Simulation summary

- Be4Te3Se in #121: diffusion Monte Carlo on cohesion (with LDA's fixed nodes) cohesive energy by diffusion Monte Carlo 3.54 eV per atom
- Rb3AsS4 in #217: diffusion Monte Carlo on cohesion (with LDA's fixed nodes) cohesive energy by diffusion Monte Carlo 3.17 eV per atom
- α-Al2O3 in #167: diffusion Monte Carlo on cohesion (with LDA's fixed nodes) cohesive energy by diffusion Monte Carlo 6.48 eV per atom [measured: cohesive energy 6.342 eV per atom (hexagonal, 0 K)]
- gamma-P3N5: diffusion Monte Carlo on cohesion (with LDA's fixed nodes) cohesive energy by diffusion Monte Carlo 4.57 eV per atom
- antifluorite Li2S in #225: diffusion Monte Carlo on cohesion (with LDA's fixed nodes) cohesive energy by diffusion Monte Carlo 3.58 eV per atom [measured: cohesive energy 3.59 eV per atom (heats of formation)]
- Al3O3N in #166: diffusion Monte Carlo on cohesion (with LDA's fixed nodes) cohesive energy by diffusion Monte Carlo 6.20 eV per atom
- aragonite-type SrCO3: diffusion Monte Carlo on cohesion (with LDA's fixed nodes) cohesive energy by diffusion Monte Carlo 6.03 eV per atom
- K3Ca2SbO6 in C2/m: diffusion Monte Carlo on cohesion (with LDA's fixed nodes) cohesive energy by diffusion Monte Carlo 4.44 eV per atom
- RbCaH3 in #221: diffusion Monte Carlo on cohesion (with LDA's fixed nodes) cohesive energy by diffusion Monte Carlo 2.47 eV per atom
- Ba3Sb2O6 in #2: diffusion Monte Carlo on cohesion (with LDA's fixed nodes) cohesive energy by diffusion Monte Carlo 4.86 eV per atom
- SrCl2F8 in #97: diffusion Monte Carlo on cohesion (with LDA's fixed nodes) cohesive energy by diffusion Monte Carlo 2.38 eV per atom
- Mg5Te4Se in I4/mmm: diffusion Monte Carlo on cohesion (with LDA's fixed nodes) cohesive energy by diffusion Monte Carlo 3.10 eV per atom
- SrMg2P2 in #164: diffusion Monte Carlo on cohesion (with LDA's fixed nodes) cohesive energy by diffusion Monte Carlo 3.44 eV per atom
- PbSiO4 in #82: diffusion Monte Carlo on cohesion (with LDA's fixed nodes) cohesive energy by diffusion Monte Carlo 5.00 eV per atom
- BaSrMgTeO6 in P4/nmm: diffusion Monte Carlo on cohesion (with LDA's fixed nodes) cohesive energy by diffusion Monte Carlo 4.79 eV per atom
- Sr-åkermanite (Sr2MgSi2O7) in P-421m: diffusion Monte Carlo on cohesion (with LDA's fixed nodes) cohesive energy by diffusion Monte Carlo 6.10 eV per atom
- beta-TeO3: diffusion Monte Carlo on cohesion (with LDA's fixed nodes) cohesive energy by diffusion Monte Carlo 3.23 eV per atom
- BaSbO2I in Cmcm: diffusion Monte Carlo on cohesion (with LDA's fixed nodes) cohesive energy by diffusion Monte Carlo 4.33 eV per atom
- SrAlSi5O2N7 in P1: diffusion Monte Carlo on cohesion (with LDA's fixed nodes) cohesive energy by diffusion Monte Carlo 6.03 eV per atom
- high-temperature hexagonal BaAl2O4: diffusion Monte Carlo on cohesion (with LDA's fixed nodes) cohesive energy by diffusion Monte Carlo 6.25 eV per atom
- MgS2O7 in P-1: diffusion Monte Carlo on cohesion (with LDA's fixed nodes) cohesive energy by diffusion Monte Carlo 4.44 eV per atom
- antifluorite K2O: diffusion Monte Carlo on cohesion (with LDA's fixed nodes) cohesive energy by diffusion Monte Carlo 2.63 eV per atom [measured: cohesive energy 2.7338 eV per atom (0 K)]
- Ba3Br4Cl2 in P1: diffusion Monte Carlo on cohesion (with LDA's fixed nodes) cohesive energy by diffusion Monte Carlo 4.32 eV per atom
- SbAsSe3 in P21/c: diffusion Monte Carlo on cohesion (with LDA's fixed nodes) cohesive energy by diffusion Monte Carlo 2.87 eV per atom